Simulation summary

Sc$_6$Fe$_3$Zn$_3$B$_2$C (C2/m) by GAM (remark: doubtful: it includes the strain energy of another functional's geometry) -> enthalpy of mixing ΔH$_{mix}$ from the P4/mmm end members Sc$_2$FeZnC and Sc$_2$FeZnB -0.349 meV/atom